First-principles data

wurtzite GaN (P63mc), Fe on Ga's site next to S on N's site, charge +1, C3v symmetry | PBEsol at r²SCAN's lattice | ⟨d(S–Ga)⟩ over 3 Ga neighbors of the defect S: 2.257 Å